Simulation summary

r²SCAN+rVV10 predicts that the 180° wall between polar domains on the (10-10) plane of wurtzite BeO (IDB*, zigzag orientation, biaxial strain ε = -4% in the plane normal to [0001]) has a mean bond length of Be (inside a domain) of 1.606 Å, a mean bond length of Be (at the wall) of 1.596 Å and a mean bond length of Be (at the moving wall's transition state) of 1.587 Å. RPBE-D3//r²SCAN+rVV10 predicts that SiMe2(NMe2)2 adsorbed on bare Si0.5Ge0.5(100), with buckled dimers (p(2×2)) (coverage 0.82 per nm², reacted: split into SiC4H12N (on Ge and Si) and C2H6N (on Si), 1 Si-N bond opened) (remark: the same calculation in r2SCAN+rVV10 missed its lab check; one random arrangement of the alloy; other products may be lower) has a reactive adsorption energy from the gas (negative if exothermic) of -1.98 eV. r²SCAN-D4//ωB97X-D3(BJ) predicts that the reaction GeOCl2(g) + e⁻ → GeOCl(g) + Cl⁻(g) (remark: not checked against measurements) has a thermochemical threshold energy at 0 K of -0.30 eV. HISS + transition-state theory with r²SCAN prefactors gives hydrogen interstitial (H_i) in a-In-Ga-Zn-O with In:Ga:Zn = 1:3:6 (mean value over samples) (remark: a learned potential made the glass; the activation energy is too high, to judge by measurements) an activation energy of the defect's diffusivity (charge +1, 100 to 400 °C) of 1.26 eV. r²SCAN+rVV10 gives the etch step (*Si)2(*SiH)Si(OH) + HF(g) → (*Si)2(*SiH)SiF + H2O(g) (HF replacing OH) on OH/H-terminated Si(100)-(2×1), one OH and one H per dimer, with the OH groups all on one side of the row (1.18 nm² surface cell) (remark: not checked against measurements) an adsorption energy before reaction (negative if bound) of -0.73 eV, a reaction energy (from the separated reactants to the separated products) of -0.35 eV, a reaction energy (from the separated reactants to the adsorbed products, before desorption) of -0.78 eV and a desorption energy of the gaseous product of 0.43 eV. LAK on r²SCAN geometries gives an O atom (bonded to 1 In, 1 Ga and 1 Zn; 3.27 Å from the defect) at an O vacancy (charge 0; the missing O was bonded to 1 In, 1 Ga and 1 Zn; nearest metals Ga at 1.5 Å, Zn at 1.7 Å, In at 2.3 Å, Zn at 3.0 Å and Zn at 3.2 Å) in amorphous InGaZnO4 of low density (5.24 g/cm³) (remark: such values missed their lab check; a learned potential made the glass; the structure isn't a minimum in HSE06) a quadrupole coupling C_Q of ¹⁷O of 4.59 MHz. BEEF-vdW on rev-vdW-DF2 geometries gives an ordered monolayer of the sulfonic acid C4H10O3S (R-SO3H → RSO3* + ½ H2, R = butyl) on pristine (0001) facet of Ru (molecular coverage 3.17 nm⁻², 1 per periodic cell) (remark: this kind of calculation missed its lab check; such changes were mostly too negative) a change in work function on coating of -2.21 eV. r²SCAN+rVV10 gives MoOCl4 on p(2×2)-O/Ir(111), 0.25 ML O in fcc hollows (associative (non-dissociative) adsorption at 0.98 nm⁻²) (remark: at best metastable, as a reacted form is lower in r2SCAN+rVV10) a deformation energy of the surface of 0.42 eV, a deformation energy of the adsorbate of 2.49 eV, an interaction energy of the deformed adsorbate and surface of -5.19 eV, a nonlocal dispersion term of the adsorption energy of -0.89 eV, a zero-point energy change on adsorption of 0.02 eV and a highest harmonic wavenumber of the adsorbate of 758 cm-1. r²SCAN on HSE06 geometries gives interstitial W in monoclinic HfO2 in P21/c (charge -3, spin 1/2, about C1 symmetry, nucleus: Hf with 7 O at 2.10 to 2.27 Å and 1 W at 2.57 Å, 2.57 Å from the atom with the most spin) (remark: this charge is never the stable one) a net spin on the atom (in its Voronoi cell) of 0.162 electrons. rev-vdW-DF2 predicts that hydrogen loss from adsorbed NH2 (NH2* → NH* + H*) on the Ni/Si-terminated NiSi(010) slab with bulk axes b < a < c (remark: not checked against measurements) has a reaction energy (each species adsorbed separately) of -0.29 eV. RPBE//rev-vdW-DF2 predicts that *BH2OCH(CH2N(CH3)2)(CH3) → *BHOCH(CH2N(CH3)2)(CH3) + *H over Cu(111) has an energy of the transition state relative to the gas-phase reactant of 1.20 eV. ωB97M-V//ωB97X-D3(BJ) gives gaseous Ni(PF3)3 (name: tris(trifluorophosphine)nickel) a Ni 3d share of the orbital emptied by vertical ionization of 91 %, a Ni 4s share of the orbital emptied by vertical ionization of 6 % and a root-mean-square radius of the orbital emptied by vertical ionization of 0.8 Å. PBEsol + Boltzmann transport with electron-phonon scattering predicts that breithauptite (NiSb) in P63/mmc (remark: the same calculation in r2SCAN missed its lab check on Hall coefficients for a constant mean free path; may not be converged) has an ordinary weak-field Hall coefficient at 295 K (negative if electron-like) (field along a) of 0.050 ×10⁻¹⁰ m³/C, an ordinary weak-field Hall coefficient at 295 K (negative if electron-like) (field along c) of -1.56 ×10⁻¹⁰ m³/C, an ordinary weak-field Hall coefficient at 295 K (negative if electron-like) (averaged over directions) of -0.487 ×10⁻¹⁰ m³/C and a phonon-limited Hall mobility at 295 K (from the means over directions) of 5.7 cm²/(V s). ωB97X-D3(BJ) predicts that gaseous PtBr2⁻ (doublet, anion of: platinum dibromide) has a zero-point energy of 0.035 eV. r²SCAN+rVV10//rev-vdW-DF2 gives the reaction MoCpN* → Mo(Cp)* + N* on Mo(110) (remark: the same calculation in rev-vdW-DF2 missed its lab check) an activation barrier from the adsorbed reactant of 1.02 eV. DFT-r2SCAN gives an O atom (bonded to 2 Ga and 1 Zn; 2.13 Å from the defect) at interstitial H (charge +1; as a hydroxyl; nearest metals Ga at 2.3 Å, Zn at 2.5 Å, Ga at 2.5 Å, Ga at 2.5 Å and Zn at 2.8 Å) in amorphous multicomponent oxide with In, Ga and Zn cations in a mole ratio of 1:4:1 (remark: not checked against measurements; a learned potential made the glass; without the cell's charged background, about 0.2 eV higher per unit of positive charge; with the core hole its sign may differ) an initial-state O 1s binding-energy shift (relative to its element's mean in the defect-free film) of -0.10 eV and an initial-state O 1s binding-energy shift (relative to the same atom without the defect) of 0.21 eV. r²SCAN+rVV10 predicts that the 180° wall between polar domains on the (31-40) plane of wurtzite AlN (kinked IDB*, kink spacing 3½ cells, migrating by kink motion, -3% biaxial strain perpendicular to the polar axis) (remark: not checked against measurements; small changes of the gap are unreliable) has a theoretical band gap (of a single domain, on the supercell's k-mesh) of 5.3 eV, a theoretical band gap (with the walls, on the supercell's k-mesh) of 5.3 eV, a valence band edge relative to a single domain's of -0.03 eV and a conduction band edge relative to a single domain's of -0.02 eV. rev-vdW-DF2//r²SCAN+rVV10 gives acetic acid adsorbed on methylated amorphous SiO2 with 2.8 Si-CH3/nm² and 1.4 OH/nm² (model of SiOCH) (1.45 nm² supercell) (remark: not checked against measurements; a lower, reacted state exists; one patch of a glass that a learned potential made; the slab may have a lower form) a molecular adsorption energy (negative if bound) of -0.79 eV. DFT-HSE06 gives an O vacancy with added 2 H near the interface of amorphous SiO2 on amorphous InGaZnO4 (model 2) (0.5 Å into the amorphous SiO2 from interface 2) (remark: one site in one model; includes a wider rearrangement of the stack; the passivant doesn't stay bonded at the defect; not checked against measurements) a passivation reaction energy (negative if exothermic) exchanging atoms with H2 molecules (Fermi level at mid-gap of amorphous InGaZnO4) of -2.81 eV. rev-vdW-DF2 gives Ru(dmbd)(CO)3 adsorbed on Al-terminated RuAl(100) precovered with 14.9 Al per nm² (1.61 nm² cell, dmbd: 2,3-dimethylbutadiene) (remark: this method missed its lab check on clean surfaces; an adsorbed state may be short-lived; the layer is metastable) an adsorption energy (negative if bound) of -0.93 eV and a change in adsorption energy from the clean surface (positive if weaker) of 0.35 eV. PBE0-D3(BJ)//ωB97X-D3(BJ) gives the gas-phase dissociative ionization e⁻ + IrCp(CO)(SMe2) → Ir(CO)(SMe2)⁺ + Cp + 2 e⁻ (remark: not checked against measurements; a ground state's spin is unsure) a thermochemical threshold energy at 0 K of 10.88 eV. ωB97M-V//ωB97X-D3(BJ) predicts that gaseous Ir(SiH3)(CO) (name: carbonyl(silyl)iridium) has a Ir 5d share of the orbital emptied by vertical ionization of 77 %, a Ir 6s share of the orbital emptied by vertical ionization of 19 % and a root-mean-square radius of the orbital emptied by vertical ionization of 1.3 Å. DFT-r2SCAN gives polar orthorhombic (Pca21) ZrO2 with uncompensated vacancies on 4.69% of the O sites (stress-free, Zr32O61 cell) (remark: not checked against measurements) a Hill bulk modulus of 193 GPa and a Hill shear modulus of 102 GPa. RPBE//r²SCAN+rVV10 predicts that the reaction Zn* + CH3COOH(g) → Zn(CH3COO)* + H* (on O) at a top Zn atom (originally bonded to 3 O) on clean (10-10)-oriented slab of wurtzite ZnO (1.34 nm² surface cell) (remark: not checked against measurements) has a reaction energy of the ligand's uptake of -1.50 eV. DFT-r2SCAN predicts that ZrO2 in the polar orthorhombic Pca2_1 structure with Y replacing 3.12% and Ga replacing 3.12% of the cations, charge-balanced by vacancies on 1.56% of the O sites (zero stress, single Zr30YGaO63 SQS, homogeneous polarization switching via Pbcm, O ions crossing the cation planes) (remark: the same calculation in r2SCAN+rVV10 missed its lab check; real films switch at far lower fields) has an intrinsic coercive field from the path's steepest slope (forward) of 13.9 MV/cm and an intrinsic coercive field from the path's steepest slope (backward) of 13.5 MV/cm. DFT-r2SCAN predicts that a Pd_Ti center in rock-salt titanium(III) nitride in #225 (remark: not checked against measurements) has a lowest principal value of the elastic dipole (positive if it expands the crystal) of 8.4 eV, a middle principal value of the elastic dipole (positive if it expands the crystal) of 8.4 eV and a highest principal value of the elastic dipole (positive if it expands the crystal) of 11.6 eV. optB88-vdW//rev-vdW-DF2 predicts that atomic N coadsorbed with a pre-existing SiCl adlayer (5.4 nm⁻²) on Si-terminated CoSi2(111) (surface cell area 1.12 nm²) (remark: the same calculation in rev-vdW-DF2 missed its lab check on clean surfaces) has a formation energy (against NH3(g) and H2(g)) of 1.51 eV. B2GP-PLYP-D3(BJ)//ωB97X-D3(BJ) gives the gas-phase dissociative electron attachment e⁻ + AsHMe → AsMe⁻ + H (remark: not checked against measurements) a thermochemical threshold energy at 0 K of 2.15 eV. r²SCAN+rVV10 with HSE06 band edges predicts that a Ru_Mo center in 2H-molybdenum(IV) telluride (remark: such peaks were too low in GaN) has an emission peak if radiative (hole capture at charge 0) of 0.48 eV. ωB97M-V/C-PCM//B3LYP-D4 predicts that the aqueous cleavage of the Ge-O bond of Ge(OH)3-OSiH3 (a cluster model of SiGe's oxide) by water (helped by NH3) (explicit solvation by 3 further H2O, 1 mol dm⁻³ etchant, by an associative mechanism) (remark: this method missed its lab check; the change with temperature is unreliable) has a log10 of the Eyring rate per bond in s⁻¹ (80 °C, 1 mol/L of etchant) of 4.7. DFT-PBEsol predicts that interstitial Co in α-Al2O3 in R-3c (in the lowest form on its migration path) (remark: the supercell may bias an open shell's anisotropy; not checked against measurements) has a lowest principal value of the elastic dipole (positive if it expands the crystal) (charge +1, Fermi level at the valence band top) of 10.2 eV, a middle principal value of the elastic dipole (positive if it expands the crystal) (charge +1, Fermi level at the valence band top) of 10.2 eV and a highest principal value of the elastic dipole (positive if it expands the crystal) (charge +1, Fermi level at the valence band top) of 24.0 eV. a collision-limit estimate on ωB97M-V//PBE0-D3(BJ) gives the gas-phase reaction BH2Me → BH2 + Me (remark: not checked against measurements) a log10 of an upper bound on the high-pressure rate constant in s⁻¹ (200 °C) of -32.1, a log10 of an upper bound on the high-pressure rate constant in s⁻¹ (300 °C) of -23.4 and a log10 of an upper bound on the high-pressure rate constant in s⁻¹ (400 °C) of -17.3.